DFT results

Q: What does DFT-r2SCAN give for Cd$_{2}$MgZn$_{3}$S$_{6}$ in P1?
A: The static permittivity is 8.4.